DFT results

Hf2HgI2Br2 [C2/m] was studied in PET-OMAD-S (machine-learned potential), where its lowest optical phonon at the zone centre (negative if imaginary) equals 12.53 cm⁻¹. CsCP [R3m] was studied in DFT (LDA), where its bulk modulus equals 12 GPa. BaCu2Te2 [I4/mmm] was studied in DFT-r2SCAN, where its volume equals 25.9 Å³/atom. PdPtF6 [R-3] (-0.5% uniaxial strain along [0001]) was studied in DFT-r2SCAN, where its lattice constant a equals 5.050 Å, its lattice constant c equals 14.41 Å, its density equals 6.504 g/cm³, its mean distance to the nearest neighbour equals 1.987 Å and its longest distance from F to its first shell of neighbours equals 2.107 Å. When unstrained PdPtF6 (LiSbF6 type, R-3) is measured, a = 5.04, c = 14.18 Å.